Computed values

When the Si-vacancy pair (Si_La–V_La) in hexagonal lanthanum sesquioxide (No. 164) (defect charge -1, electron spin 1/2, point symmetry ~C1) is calculated with HSE06 (remark: this charge is never the stable one), the net spin on all the La atoms is -0.02 electrons, the net spin on all the O atoms is 1.02 electrons and the net spin on all the Si atoms is 0.00 electrons.